Simulation summary

When Mg₇La (No. 123) (biaxially strained by +2% in the (001) plane) is calculated with PBE, the density of states within about 0.4 eV of the Fermi level is 0.532 states/eV per atom. When Co4HfZrSi2Ge2 (Amm2) is calculated with WC, the density of states within about 0.4 eV of the Fermi level is 0.647 states/eV per atom and the energy of mixing from Co4HfZrSi4 and Co4HfZrGe4 in the Cmmm structure is 0.73 meV/atom. We ran PBEsol on substitutional tin on the zirconium site (site 1 of 4) in Zr₈N₅ (No. 115) (doped with 12.5% tin) and found that its density of states within about 0.4 eV of the Fermi level is 0.480 states/eV per atom. When substitutional chromium on the iron site (next to 4 Fe and 8 Ni) in MnFe₃Ni₄ (No. 139) (doped with 16.7% chromium) is calculated with PBEsol (remark: doubtful), the density of states within about 0.4 eV of the Fermi level is 1.003 states/eV per atom, the spin polarisation near the Fermi level is -14.66 %, the net spin moment of the cell is 18.95 μB and the largest spin moment on one atom is 2.666 μB. We ran r2SCAN+SOC on Sn substituting for W (site 1 of 2) in WMo3N4 (Cm) (1 in 4) and found that its density of states within about 0.4 eV of the Fermi level is 0.353 states/eV per atom. We ran LDA on SnGe₃ (No. 31) and found that its density of states within about 0.4 eV of the Fermi level is 0.064 states/eV per atom. When neutral boron in an interstitial position in CsCl-type MgRh (No. 221) (simulation box of 32 atoms) is calculated with PBE, the density of states within about 0.4 eV of the Fermi level is 0.544 states/eV per atom. When a neutral vacancy on the nitrogen sublattice (site 1 of 3) in ZrTiNbN₃ (No. 44) (simulation box of 30 atoms) is calculated with PBEsol, the density of states within about 0.4 eV of the Fermi level is 0.412 states/eV per atom. We ran r2SCAN+SOC on substitutional palladium on the platinum site (site 2 of 3) in Pt₃NiAl₆ (No. 156) (1-in-9 replacement) and found that its density of states within about 0.4 eV of the Fermi level is 0.201 states/eV per atom. When Nb₅S₈ (No. 12) is calculated with LDA, the density of states within about 0.4 eV of the Fermi level is 0.418 states/eV per atom. When substitutional silver on the nickel site (site 1 of 2) in CoNi₃Si₈ (No. 65) (1-in-6 replacement) is calculated with PBE, the density of states within about 0.4 eV of the Fermi level is 0.280 states/eV per atom. We ran PBE on substitutional silicon on the aluminum site (10-fold site) in PtCuAl₄ (No. 166) (1-in-16 replacement) and found that its density of states within about 0.4 eV of the Fermi level is 0.334 states/eV per atom. When substitutional manganese on the iron site in C15 LuFe₂ (No. 227) (1-in-16 replacement) is calculated with PBE, the density of states within about 0.4 eV of the Fermi level is 0.970 states/eV per atom, the spin polarisation near the Fermi level is -5.93 %, the net spin moment of the cell is 22.98 μB and the largest spin moment on one atom is 1.834 μB. When TaNbW2C4 (P3m1) is calculated with LAK, the density of states within about 0.4 eV of the Fermi level is 0.325 states/eV per atom. We ran GFN1-xTB (tight binding) on a sheet of W2TaMoSe8 and found that its density of states within about 0.4 eV of the Fermi level is 0.374 states/eV per atom. We ran LDA on substitutional zinc on the tin site in Mn₂HgSn (No. 47) (1-in-8 replacement) and found that its density of states within about 0.4 eV of the Fermi level is 0.749 states/eV per atom, its net spin moment of the cell is 0.000 μB and its largest spin moment on one atom is 3.534 μB. We ran r2SCAN+rVV10 on a substitutional copper dopant in Fe (No. 225) (1-in-27 replacement) (remark: doubtful: the cells may be in different spin or electronic states, so their differences needn't come from the stated change) and found that its density of states within about 0.4 eV of the Fermi level is 0.843 states/eV per atom, its spin polarisation near the Fermi level is -64.78 %, its net spin moment of the cell is 73 μB and its largest spin moment on one atom is 2.937 μB. When VFe (No. 166) is calculated with PBE, the density of states within about 0.4 eV of the Fermi level is 1.240 states/eV per atom, the spin polarisation near the Fermi level is 50.73 % and the largest spin moment on one atom is 0.963 μB. In experiments on VFe (CsCl type, ordered, Pm-3m), the ordered moment is 1.14 μB (for Fe, approximate, derived from sublattice moments of 80% ordered sample). We ran PBEsol on SrCa₃Mg₈ (No. 156) (remark: doubtful) and found that its density of states within about 0.4 eV of the Fermi level is 0.742 states/eV per atom. We ran PBEsol on a neutral titanium-on-zirconium antisite defect (site 2 of 2) in HfZr₂Ti₂N₅ (No. 8) (simulation box of 30 atoms) and found that its density of states within about 0.4 eV of the Fermi level is 0.387 states/eV per atom. We ran WC on rock-salt HfN and found that its density of states within about 0.4 eV of the Fermi level is 0.290 states/eV per atom. We ran PBEsol on a neutral vacancy on the nitrogen sublattice in Hf₂Zr₂C₃N (No. 166) (simulation box of 32 atoms) and found that its density of states within about 0.4 eV of the Fermi level is 0.194 states/eV per atom. When Hf₃CN₂ (No. 139) is calculated with PBE, the density of states within about 0.4 eV of the Fermi level is 0.226 states/eV per atom. We ran r2SCAN on a neutral silicon-on-carbon antisite defect (site 2 of 2) in Si₂CGe (No. 156) (simulation box of 32 atoms) (remark: doubtful) and found that its density of states within about 0.4 eV of the Fermi level is 0.116 states/eV per atom. We ran LDA on a neutral vacancy on the copper sublattice in NaCu₂ (No. 227) (simulation box of 48 atoms) and found that its density of states within about 0.4 eV of the Fermi level is 0.263 states/eV per atom. When a neutral vacancy on the selenium sublattice (site 1 of 3) in TaWSSe₃ (No. 156) (simulation box of 24 atoms) is calculated with PBE+D3(BJ) (remark: doubtful), the density of states within about 0.4 eV of the Fermi level is 0.336 states/eV per atom. When substitutional niobium on the titanium site in TiSnSe₄ (No. 164) (+1% (0001) epitaxial strain, dopant fraction 1/4) is calculated with LDA, the density of states within about 0.4 eV of the Fermi level is 0.346 states/eV per atom. When substitutional germanium on the gallium site in Ti₂Ga (No. 194) (1-in-12 replacement) is calculated with LDA, the density of states within about 0.4 eV of the Fermi level is 0.995 states/eV per atom. When Mn₂PtNi (No. 65) is calculated with revPBE, the density of states within about 0.4 eV of the Fermi level is 0.629 states/eV per atom, the spin polarisation near the Fermi level is -19.25 % and the largest spin moment on one atom is 3.606 μB. When O substituting for N (site 1 of 5) in Ga5AlN5P (P3m1) (20% O) is calculated with PBE, the density of states within about 0.4 eV of the Fermi level is 0.137 states/eV per atom. When substitutional platinum on the nickel site in IrNiSi₂ (No. 31) (doped with 25% platinum) is calculated with PBE, the density of states within about 0.4 eV of the Fermi level is 0.212 states/eV per atom. We ran r2SCAN on substitutional nitrogen on the oxygen site (site 3 of 3) in TiV₃O₈ (No. 65) (1-in-16 replacement) and found that its density of states within about 0.4 eV of the Fermi level is 0.244 states/eV per atom, its spin polarisation near the Fermi level is 99.42 %, its net spin moment of the cell is 5 μB and its largest spin moment on one atom is 0.996 μB.